Computed values

A neutral P-site vacancy (V_P) in In4AsP3 [P-43m, cubic] (32-atom cell) was studied in DFT (r2SCAN), where its calculated gap between the highest occupied and lowest unoccupied levels equals 0.000 eV.

Sb at the Sn position (Sb_Sn) (site 4 of 5) in Sn5SiGe6 [P3m1, trigonal] (6.67% Sb) was studied in DFT-PBEsol, where its calculated gap between the highest occupied and lowest unoccupied levels equals 0.000 eV.

Ga15HgAs16 [I-43m, cubic] was studied in PBE+D4, where its calculated gap between the highest occupied and lowest unoccupied levels equals 0.000 eV.

Within DFT (LDA), a neutral native Te interstitial (Te_i) in 2H-tungsten(IV) telluride [P63/mmc, hexagonal] (24-atom cell) is found to have a calculated gap between the highest occupied and lowest unoccupied levels of 0.000 eV.